DFT results

At the PBE+D3(BJ) level, a 2D slab of ordered In0.75Ga0.25Se (Cm) (2 layers) (remark: doubtful) shows an electron affinity of 4.67 eV. In the lab, the (110) surface of GaP (F-43m) shows an electron affinity of 3.45 eV (single crystal, (110) face, cleaved surface, approximate preliminary value, photoemission). At the PBEsol level, the (110) surface of zinc-blende GaP (F-43m) (5.8 Å film) shows an electron affinity of 5.07 eV. According to HSE06, S-site As in a sheet of ordered AlTe0.5Se0.25S0.25 (1 in 4) (remark: doubtful) has an electron affinity of 4.84 eV. According to optB88-vdW, the dicadmium stannate (010) surface (Pbam) (15.2 Å film) has an electron affinity of 5.63 eV. At the PBE level, the AlAgSeTe (010) surface (Cc) (13.2 Å film) shows an electron affinity of 3.96 eV. According to PBEsol, the ordered Hf0.5Ti0.5O2 (001) surface (P2/c) (5.1 Å film) has an electron affinity of 3.44 eV. Experiment gives CuI (F-43m) an electron affinity of 3 eV. According to LDA, a sheet of CuI (P3m1) (4 layers) (remark: doubtful) has an electron affinity of 3.50 eV. Experiment gives AlAs (F-43m) an electron affinity of 3.5 eV (300 K). According to HSE06@PBE, the (110) surface of zinc-blende AlAs (F-43m) (6.1 Å film) has an electron affinity of 4.82 eV. Experiment gives Na3Sb (P63/mmc) an electron affinity of 2.1 eV. At the PBEsol level, the (0001) surface of hexagonal Na3Sb (P63/mmc) (4.7 Å film) shows an electron affinity of 2.16 eV. According to PBEsol, the elemental silicon (111) surface (6.3 Å film, hydrogen-capped) has an electron affinity of 3.58 eV. At the PBEsol level, the zinc-blende Sn0.5Ge0.5 (110) surface (4.3 Å film, hydrogen-capped) shows an electron affinity of 3.39 eV. According to HSE03, the HgZnMgTe3 (100) surface (Imm2) (11.2 Å film) has an electron affinity of 3.77 eV. At the PBE level, the (11-20) surface of Hg2SeTe (P3m1) (6.9 Å film) shows an electron affinity of 4.40 eV. At the rev-vdW-DF2 level, a 2D slab of rhombohedral tungsten(IV) sulfide (2 layers) (remark: doubtful) shows an electron affinity of 4.02 eV. At the PBE0@PBE level, the (0001) surface of α-quartz GeO2 (P3121) (9.5 Å film) shows an electron affinity of 3.80 eV. At the HSEsol level, a sheet of Sb2Te3 shows an electron affinity of 4.42 eV. In experiments on LiNbO3 (R3c), the electron affinity is 1.5 eV. According to r2SCAN, the ferroelectric lithium metaniobate (11-20) surface (10.4 Å film) has an electron affinity of 3.44 eV. According to LDA, the Cd2MgSeTe2 (11-20) surface (P3m1) (4.5 Å film) has an electron affinity of 3.71 eV. At the PBEsol level, the GaAgNBr (11-20) surface (R3m) (10.0 Å film) shows an electron affinity of 5.55 eV. At the PBE level, the Zn3SSeTe (010) surface (Cm) (4.1 Å film) shows an electron affinity of 3.24 eV. According to HSE06, the Ga3P2Sb (010) surface (Imm2) (12.2 Å film) has an electron affinity of 3.80 eV. At the PBE+D3(BJ) level, a sheet of CdCl2 shows an electron affinity of 4.03 eV. According to PBE+D3(BJ), the GaIn2P3 (100) surface (Imm2) (8.0 Å film) has an electron affinity of 3.79 eV. At the HSE06@PBE level, a sheet of HfSSe (P3m1) (4 layers) shows an electron affinity of 4.72 eV.